formula, case, method, remark, result
gaseous Sn(allyl), name: (allyl)tin, G0W0@ωB97X-D3(BJ)//ωB97X-D3(BJ), not checked against measurements, "binding energy of occupied level 1 counted down from the HOMO, degenerate levels counted once 6.5 eV; binding energy of occupied level 2 counted down from the HOMO, degenerate levels counted once 8.6 eV; binding energy of occupied level 3 counted down from the HOMO, degenerate levels counted once 9.7 eV; binding energy of occupied level 4 counted down from the HOMO, degenerate levels counted once 10.1 eV; binding energy of occupied level 5 counted down from the HOMO, degenerate levels counted once 13.2 eV; binding energy of occupied level 6 counted down from the HOMO, degenerate levels counted once 13.6 eV"
gaseous AlCl3(AsH3), name: (arsine)trichloroaluminium, G0W0@ωB97X-D3(BJ)//ωB97X-D3(BJ), -, "binding energy of occupied level 1 counted down from the HOMO, degenerate levels counted once 11.2 eV"
gaseous SbHMe, name: hydrido(methyl)antimony, G0W0@ωB97X-D3(BJ)//ωB97X-D3(BJ), not checked against measurements, "binding energy of occupied level 1 counted down from the HOMO, degenerate levels counted once 8.1 eV; binding energy of occupied level 2 counted down from the HOMO, degenerate levels counted once 9.6 eV; binding energy of occupied level 3 counted down from the HOMO, degenerate levels counted once 10.0 eV; binding energy of occupied level 4 counted down from the HOMO, degenerate levels counted once 11.5 eV; binding energy of occupied level 5 counted down from the HOMO, degenerate levels counted once 14.5 eV; binding energy of occupied level 6 counted down from the HOMO, degenerate levels counted once 16.8 eV"
gaseous Ru(CO)(NH3), name: ammine(carbonyl)ruthenium, G0W0@ωB97X-D3(BJ)//ωB97X-D3(BJ), not checked against measurements, "binding energy of occupied level 1 counted down from the HOMO, degenerate levels counted once 6.4 eV; binding energy of occupied level 2 counted down from the HOMO, degenerate levels counted once 6.7 eV; binding energy of occupied level 3 counted down from the HOMO, degenerate levels counted once 7.1 eV; binding energy of occupied level 4 counted down from the HOMO, degenerate levels counted once 7.3 eV; binding energy of occupied level 5 counted down from the HOMO, degenerate levels counted once 7.8 eV; binding energy of occupied level 6 counted down from the HOMO, degenerate levels counted once 8.0 eV"
gaseous Nb(SiMe3)Cl4, name: tetrachloro(trimethylsilyl)niobium, G0W0@ωB97X-D3(BJ)//ωB97X-D3(BJ), not checked against measurements, "binding energy of occupied level 1 counted down from the HOMO, degenerate levels counted once 9.0 eV; binding energy of occupied level 2 counted down from the HOMO, degenerate levels counted once 11.0 eV; binding energy of occupied level 3 counted down from the HOMO, degenerate levels counted once 11.2 eV; binding energy of occupied level 4 counted down from the HOMO, degenerate levels counted once 11.4 eV; binding energy of occupied level 5 counted down from the HOMO, degenerate levels counted once 11.5 eV; binding energy of occupied level 6 counted down from the HOMO, degenerate levels counted once 11.8 eV"
gaseous ScCl3(NCMe), name: (acetonitrile)trichloroscandium, G0W0@ωB97X-D3(BJ)//ωB97X-D3(BJ), not checked against measurements, "binding energy of occupied level 1 counted down from the HOMO, degenerate levels counted once 10.8 eV; binding energy of occupied level 2 counted down from the HOMO, degenerate levels counted once 11.2 eV; binding energy of occupied level 3 counted down from the HOMO, degenerate levels counted once 11.5 eV; binding energy of occupied level 4 counted down from the HOMO, degenerate levels counted once 11.9 eV; binding energy of occupied level 5 counted down from the HOMO, degenerate levels counted once 12.4 eV; binding energy of occupied level 6 counted down from the HOMO, degenerate levels counted once 14.8 eV"
gaseous HfCl(OMe), name: chloro(methoxo)hafnium, G0W0@ωB97X-D3(BJ)//ωB97X-D3(BJ), not checked against measurements; the spin-orbit correction may lower a closed shell slightly too much, "binding energy of occupied level 1 counted down from the HOMO, degenerate levels counted once 7.2 eV; binding energy of occupied level 2 counted down from the HOMO, degenerate levels counted once 11.5 eV; binding energy of occupied level 3 counted down from the HOMO, degenerate levels counted once 11.9 eV; binding energy of occupied level 4 counted down from the HOMO, degenerate levels counted once 12.5 eV; binding energy of occupied level 5 counted down from the HOMO, degenerate levels counted once 16.1 eV; binding energy of occupied level 6 counted down from the HOMO, degenerate levels counted once 16.2 eV"
gaseous Te(NH2)(NHtBu), name: amido(tert-butylamido)tellurium, G0W0@ωB97X-D3(BJ)//ωB97X-D3(BJ), -, "binding energy of occupied level 1 counted down from the HOMO, degenerate levels counted once 7.9 eV"
gaseous SeH(CF3), name: hydrido(trifluoromethyl)selenium, G0W0@ωB97X-D3(BJ)//ωB97X-D3(BJ), -, "binding energy of occupied level 1 counted down from the HOMO, degenerate levels counted once 10.2 eV; binding energy of occupied level 2 counted down from the HOMO, degenerate levels counted once 12.9 eV; binding energy of occupied level 3 counted down from the HOMO, degenerate levels counted once 14.3 eV; binding energy of occupied level 4 counted down from the HOMO, degenerate levels counted once 15.5 eV; binding energy of occupied level 5 counted down from the HOMO, degenerate levels counted once 16.2 eV; binding energy of occupied level 6 counted down from the HOMO, degenerate levels counted once 17.2 eV"
gaseous GeMe3(OtBu), name: (tert-butoxy)trimethylgermane, G0W0@ωB97X-D3(BJ)//ωB97X-D3(BJ), -, "binding energy of occupied level 1 counted down from the HOMO, degenerate levels counted once 9.5 eV; binding energy of occupied level 2 counted down from the HOMO, degenerate levels counted once 10.0 eV; binding energy of occupied level 3 counted down from the HOMO, degenerate levels counted once 10.9 eV; binding energy of occupied level 4 counted down from the HOMO, degenerate levels counted once 12.4 eV; binding energy of occupied level 5 counted down from the HOMO, degenerate levels counted once 12.7 eV; binding energy of occupied level 6 counted down from the HOMO, degenerate levels counted once 13.0 eV"
gaseous La(NH2)(OEt)2, name: amidodiethoxolanthanum, G0W0@ωB97X-D3(BJ)//ωB97X-D3(BJ), not checked against measurements, "binding energy of occupied level 1 counted down from the HOMO, degenerate levels counted once 8.5 eV; binding energy of occupied level 2 counted down from the HOMO, degenerate levels counted once 9.4 eV; binding energy of occupied level 3 counted down from the HOMO, degenerate levels counted once 9.6 eV; binding energy of occupied level 4 counted down from the HOMO, degenerate levels counted once 11.2 eV; binding energy of occupied level 5 counted down from the HOMO, degenerate levels counted once 12.7 eV; binding energy of occupied level 6 counted down from the HOMO, degenerate levels counted once 12.9 eV"
gaseous Zn(OtBu), name: (tert-butoxo)zinc, G0W0@ωB97X-D3(BJ)//ωB97X-D3(BJ), not checked against measurements, "binding energy of occupied level 1 counted down from the HOMO, degenerate levels counted once 8.2 eV; binding energy of occupied level 2 counted down from the HOMO, degenerate levels counted once 9.4 eV; binding energy of occupied level 3 counted down from the HOMO, degenerate levels counted once 9.7 eV; binding energy of occupied level 4 counted down from the HOMO, degenerate levels counted once 10.3 eV; binding energy of occupied level 5 counted down from the HOMO, degenerate levels counted once 12.2 eV; binding energy of occupied level 6 counted down from the HOMO, degenerate levels counted once 12.8 eV"
gaseous MoHF4, name: tetrafluorohydridomolybdenum, G0W0@ωB97X-D3(BJ)//ωB97X-D3(BJ), not checked against measurements, "binding energy of occupied level 1 counted down from the HOMO, degenerate levels counted once 10.3 eV; binding energy of occupied level 2 counted down from the HOMO, degenerate levels counted once 13.6 eV; binding energy of occupied level 3 counted down from the HOMO, degenerate levels counted once 13.9 eV; binding energy of occupied level 4 counted down from the HOMO, degenerate levels counted once 14.8 eV; binding energy of occupied level 5 counted down from the HOMO, degenerate levels counted once 14.9 eV; binding energy of occupied level 6 counted down from the HOMO, degenerate levels counted once 15.0 eV"
gaseous SF4Cl, name: chlorotetrafluorosulfur, G0W0@ωB97X-D3(BJ)//ωB97X-D3(BJ), not checked against measurements, "binding energy of occupied level 1 counted down from the HOMO, degenerate levels counted once 11.0 eV; binding energy of occupied level 2 counted down from the HOMO, degenerate levels counted once 12.5 eV; binding energy of occupied level 3 counted down from the HOMO, degenerate levels counted once 12.9 eV; binding energy of occupied level 4 counted down from the HOMO, degenerate levels counted once 14.3 eV; binding energy of occupied level 5 counted down from the HOMO, degenerate levels counted once 15.1 eV; binding energy of occupied level 6 counted down from the HOMO, degenerate levels counted once 15.8 eV"
gaseous BH(NH2), name: amidohydridoboron, G0W0@ωB97X-D3(BJ)//ωB97X-D3(BJ), not checked against measurements, "binding energy of occupied level 1 counted down from the HOMO, degenerate levels counted once 8.2 eV; binding energy of occupied level 2 counted down from the HOMO, degenerate levels counted once 11.7 eV; binding energy of occupied level 3 counted down from the HOMO, degenerate levels counted once 13.8 eV; binding energy of occupied level 4 counted down from the HOMO, degenerate levels counted once 14.3 eV; binding energy of occupied level 5 counted down from the HOMO, degenerate levels counted once 17.8 eV; binding energy of occupied level 6 counted down from the HOMO, degenerate levels counted once 18.1 eV"
gaseous AsH(NHMe)2, name: bis(methylamino)arsine, G0W0@ωB97X-D3(BJ)//ωB97X-D3(BJ), -, "binding energy of occupied level 1 counted down from the HOMO, degenerate levels counted once 8.8 eV; binding energy of occupied level 2 counted down from the HOMO, degenerate levels counted once 9.7 eV; binding energy of occupied level 3 counted down from the HOMO, degenerate levels counted once 9.9 eV; binding energy of occupied level 4 counted down from the HOMO, degenerate levels counted once 12.3 eV; binding energy of occupied level 5 counted down from the HOMO, degenerate levels counted once 12.9 eV; binding energy of occupied level 6 counted down from the HOMO, degenerate levels counted once 14.0 eV"